First-principles data

At the PBEsol level, B19 MoRh (space group Pmma) (remark: without LO-TO splitting) shows a highest optical phonon frequency at Γ of 225 1/cm. At the HSE06 level, the Mg-Ir-Ag-Al compound MgIrAgAl (space group F4̄3m, #216) (remark: without LO-TO splitting) shows a highest optical phonon frequency at Γ of 310 1/cm. At the r2SCAN level, SrIn₂O₄ (strontium indium oxide) (space group C2, #5) (remark: without LO-TO splitting) shows a highest optical phonon frequency at Γ of 618 1/cm. According to HSE06, Li₂TlAsI₆ (space group R3̄, #148) (remark: without LO-TO splitting) has a highest optical phonon frequency at Γ of 240 1/cm. According to PBEsol, Ga₂AlAsSb₂ (space group Imm2, #44) (cell parameters taken from Ga₂AlPSb₂) (remark: without LO-TO splitting) has a highest optical phonon frequency at Γ of 342 1/cm. According to SevenNet-0 (machine-learned potential), the Y-Ir-In-Ga compound YIrInGa₄ (space group P4/mmm, #123) (remark: without LO-TO splitting) has a highest optical phonon frequency at Γ of 202 1/cm. At the LDA level, Pb2Cd2S3Te (space group Pm) (remark: without LO-TO splitting) shows a highest optical phonon frequency at Γ of 296 1/cm. At the r2SCAN level, hexagonal Mg₃BN₃ (+3% [11̄00] uniaxial strain, lateral dimensions fixed) (remark: without LO-TO splitting) shows a highest optical phonon frequency at Γ of 1830 1/cm. At the HSE06 level, Be₂Hg₂STe₃ (space group Pmm2, #25) (remark: without LO-TO splitting) shows a highest optical phonon frequency at Γ of 495 1/cm. According to PBEsol, the Ir-In compound IrIn₆ (space group P4/mmm, #123) (at p = 2 GPa) (remark: without LO-TO splitting) has a highest optical phonon frequency at Γ of 169 1/cm. According to SevenNet-0 (machine-learned potential), CsLiMnTe₂ (cesium lithium manganese telluride) (space group I4̄m2, #119) (+0.8% biaxial strain parallel to (001)) (remark: not the ground state; without LO-TO splitting) has a highest optical phonon frequency at Γ of 257 1/cm. At the r2SCAN level, La₂HfO₅ (lanthanum hafnium oxide) (space group Cmcm, #63) (remark: without LO-TO splitting) shows a highest optical phonon frequency at Γ of 668 1/cm. According to PET-OMat-S (machine-learned potential), MgSn₂WO₆ (magnesium tin tungsten oxide) (space group R3, #146) (remark: doubtful; without LO-TO splitting) has a highest optical phonon frequency at Γ of 785 1/cm. At the r2SCAN level, Rb₂AuCl (rubidium gold chloride) (space group Cmcm, #63) (+2.4% [010] uniaxial strain, lateral dimensions fixed) (remark: without LO-TO splitting) shows a highest optical phonon frequency at Γ of 137 1/cm. At the r2SCAN level, LaYO₃ (lanthanum yttrium oxide) (space group P3̄m1, #164) (at p = 5 GPa) (remark: without LO-TO splitting) shows a highest optical phonon frequency at Γ of 566 1/cm. At the PBEsol level, TiTaAl6 (space group C2/m) (remark: without LO-TO splitting) shows a highest optical phonon frequency at Γ of 355 1/cm.